DFT results

| Crystal | Theory | Result |
|---|---|---|
| Zn0.1875Cd0.8125Se/Zn0.125Cd0.5Mg0.375S0.875Te0.125 heterojunction grown on Zn0.25Cd0.75Se(001) | HSE06 + spin-orbit coupling | ΔEc (Zn0.125Cd0.5Mg0.375S0.875Te0.125 relative to Zn0.1875Cd0.8125Se) 0.511 eV; ΔEv (Zn0.1875Cd0.8125Se relative to Zn0.125Cd0.5Mg0.375S0.875Te0.125) 0.242 eV; calculated Eg(Zn0.1875Cd0.8125Se) 1.49 eV; calculated Eg(Zn0.125Cd0.5Mg0.375S0.875Te0.125) 2.24 eV |
| film of tetragonal Si3Ge(210) [diamond structure (310)] on tetragonal PbTiO3(100) | r²SCAN+rVV10 | work of separation per unit area 1.30 J/m2; minimum atom–atom distance between film and substrate 1.69 Å; interface dipole Δ 1.31 eV |
| GaSb/In0.8125Ga0.1875As0.8125Sb0.1875 on GaSb(001) | HSE06 + spin-orbit coupling | ΔEc (In0.8125Ga0.1875As0.8125Sb0.1875 relative to GaSb) -0.846 eV; ΔEv (GaSb relative to In0.8125Ga0.1875As0.8125Sb0.1875) 0.404 eV; calculated Eg(GaSb) 0.589 eV; calculated Eg(In0.8125Ga0.1875As0.8125Sb0.1875) 0.148 eV |
| Pb(111)/Mo2C(110) interface | r²SCAN+rVV10 | interface separation energy 2.24 J/m2; work of adhesion (limited to the metal's work of cohesion) 0.931 J/m2; wetting angle 0 deg; equilibrium interface separation deq 1.91 Å |